DFT results

hybrid DFT (HSE06) run on Si vacancy close to the SiO2/strained Si0.75Ge0.25(001) interface (in-plane lattice constant of Si), Si0.75Ge0.25 side of interface 1, d = 3.5 Å, NN = 1 Ge + 3 Si (remark: one site in one model; shallow levels aren't counted; a nearby site is lower; a lower state of another sort isn't counted; includes a wider rearrangement of the stack) finished: q(EF = E_VBM), Si0.75Ge0.25 = 0.00 e, charge state with the lowest formation energy for EF at the CBM of Si0.75Ge0.25 = -2 e